r²SCAN run on CsIO3 (R3m) finished: isochoric specific heat at 298 K = 0.334 J/(g K)
r²SCAN+U run on V2O3 (P-1) (remark: without LO-TO splitting) finished: highest zone-center phonon frequency = 690 cm⁻¹